Within PBE0-D3(BJ)//ωB97X-D3(BJ), the oxidative addition reaction Pt(CH2CHCH2)2 + H2 → PtH2(CH2CHCH2)2 in the gas phase (remark: the same calculation in ωB97M-V missed its lab check on activation energies) is found to have an enthalpy of activation at 298 K (singlet pathway, from separated reactants) of 68.7 kJ mol⁻¹.

Within optB88-vdW//rev-vdW-DF2, Br loss from SiBrCH3* to give SiCH3* and Br* on Si-terminated C49-TiSi2(021) (a axis shortest, b axis longest) (remark: not checked against measurements) is found to have a reaction energy at infinite separation of the adsorbed species of -0.60 eV.

Within one-shot HSE06 on r2SCAN+rVV10 orbitals and geometries, an unsupported (110) nanosheet comprising 8 cationic layers of orthorhombic Pca21-Hf0.5Zr0.5O2 (polar axis c, Hf and Zr in alternate planes, with 4 H2O taken up on each face per 37 Å² cell) (remark: the same calculation in r2SCAN+rVV10 missed its lab check) is found to have a surface energy (mean of both faces, relative to the crystal and free H2O at 0 K) of -0.5 J/m^2 and a mean H2O uptake energy per molecule, relative to the adsorbate-free film (negative if downhill) of -1.199 eV.

cleavage of the ZrCl3–Br bond in gas-phase ZrCl3Br was studied in PBE0-D3(BJ)//ωB97X-D3(BJ) (remark: not checked against measurements), where its bond dissociation energy at 0 K equals 4.21 eV.

Within ωB97X-D3(BJ), gaseous Ta(NMe2)4⁺ (singlet, cation of: tetrakis(dimethylamido)tantalum) is found to have a central atom–ligand distance d(Ta–N) of 1.941 Å, a smallest N–Ta–N valence angle of 108 degrees and a maximum bond angle θ(N-Ta-N) of 111 degrees.

Within rev-vdW-DF2//r2SCAN+rVV10, the reaction CF3COOH → O2CCF3* + H* (opening one of the surface's Si-N bonds) on a-Si3N4 with 4.3 NH2/nm² and 4.3 NH/nm² (1.16 nm² cell) (remark: r2SCAN+rVV10 missed its lab check on barriers; its edge-sharing tetrahedra may be unusually reactive; one patch of a glass that a learned potential made; the slab has a lower form) is found to have an activation energy Ea referenced to the adsorbed state of 0.01 eV, an ETS relative to the separated reactants of -0.84 eV and a maximum barrier from a local minimum on the reaction path of 0.45 eV.

H atom transfer from adsorbed CHOH to the Si-terminated TaSi2(10-12) surface, leaving HCO* was studied in harmonic transition-state theory on optB88-vdW//rev-vdW-DF2 (remark: the same calculation in rev-vdW-DF2 missed its lab check on barriers; the surface itself rearranges), where its base-10 logarithm of the forward reaction rate constant in s⁻¹ at 200 °C equals 9.7, its base-10 logarithm of the forward reaction rate constant in s⁻¹ at 300 °C equals 10.3, its base-10 logarithm of the forward reaction rate constant in s⁻¹ at 400 °C equals 10.7 and its log10 of the backward rate constant in site⁻¹ s⁻¹ at 300 °C and unit coverages equals 4.3.

Within HSE06-D3(BJ)//r2SCAN+rVV10, the reaction Al* + F* + SiI4(g) → AlI* + SiFI3(g) at the added Al atom (originally bonded to 5 F) on α-AlF3(01-12) with one added AlF3 unit (1.92 nm² cell) (remark: not checked against measurements) is found to have a ligand uptake energy (negative = exothermic) of -0.04 eV.

wurtzite Al0.75Sc0.25N containing 8.33 at.% gallium relative to total cations ((0001) film at +3% biaxial strain, one quasi-random Al32Sc12Ga4N48 cell, lowest unconstrained path found for polarization reversal in 48 formula units) was studied in HSE06 on r2SCAN+rVV10 geometries, where its calculated energy gap (at the transition state) equals 3.8 eV.

the gas-phase ligand exchange HfF4 + Al(CH3)2Cl → HfClF3 + Al(CH3)2F was studied in collision-limit rate theory on CCSD(T)//ωB97X-D3(BJ) (remark: not checked against measurements; no saddle was found, and the real rate may be far lower; the pair may be trapped as a complex), where its upper limit to log₁₀ k at 100 °C (high-pressure limit, k in cm³ molecule⁻¹ s⁻¹) equals -9.6, its upper limit to log₁₀ k at 200 °C (high-pressure limit, k in cm³ molecule⁻¹ s⁻¹) equals -9.5, its upper limit to log₁₀ k at 300 °C (high-pressure limit, k in cm³ molecule⁻¹ s⁻¹) equals -9.5 and its upper limit to log₁₀ k at 400 °C (high-pressure limit, k in cm³ molecule⁻¹ s⁻¹) equals -9.5.

Within HSE06, Si dangling bond with two Si and one O back bonds near the Si(001)/SiO2 interface (1.2 Å into the Si from interface 1, total charge 0, reaction: Si-H + HF → Si-F + H2) (remark: one path at one site in one model; the reactants have a lower arrangement; not checked against measurements) is found to have a ΔE‡ (forward) of 1.03 eV and a ΔE = E_final − E_initial of -1.31 eV.

the gas-phase reaction Mg(OiPr)2 → Mg(OiPr) + OiPr was studied in a collision-limit estimate on PBE0-D3(BJ) (remark: not checked against measurements), where its upper bound on log10(k∞/s⁻¹) at 200 °C equals -22.1, its upper bound on log10(k∞/s⁻¹) at 300 °C equals -14.9 and its upper bound on log10(k∞/s⁻¹) at 400 °C equals -9.8.

Within B2GP-PLYP-D3(BJ)//ωB97X-D3(BJ), gas-phase dissociative attachment (e + Mo(C2H4)(CO)5 → C2H4 + Mo(CO)5⁻) (remark: not checked against measurements) is found to have a thermodynamic energy threshold E_thr at 0 K of -0.71 eV.

Within PBEsol + non-self-consistent spin-orbit coupling on rescaled r2SCAN geometries, a freestanding 0.18-nm-thick (010)-oriented thin film of PtSi (platinum silicide) (space group #62) (1 atomic layer, 300 K, current along [001]) (remark: not checked against measurements; as cut, the layer is separate chains rather than a bonded sheet; partly reconstructed from the ideal cut) is found to have a ballistic conductance per width G/W at -0.2 eV relative to the Fermi level of 1.69 G₀/nm, a ballistic conductance per width G/W at -0.1 eV relative to the Fermi level of 1.26 G₀/nm, a ballistic conductance per width G/W at +0.1 eV relative to the Fermi level of 0.589 G₀/nm and a ballistic conductance per width G/W at +0.2 eV relative to the Fermi level of 0.678 G₀/nm.

solid Ga2(C6H14NO)2(Me)4 (C6H14NO has SMILES CNCC(C)(C)C[O-]) (molecular crystal, space group P21/c, 2 formula units per primitive cell, hypothetical packing copied from the Al analogue) was studied in rev-vdW-DF2, where its closest approach of gallium and carbon atoms in different molecules equals 4.35 Å.

Within r2SCAN, vacancy-mediated Zn diffusion on the N sublattice in TiAlN2 (space group #141) (an ordered alloy) (remark: this method missed its lab check) is found to have an activation energy for diffusion with a frozen-in vacancy concentration of 2.58 eV.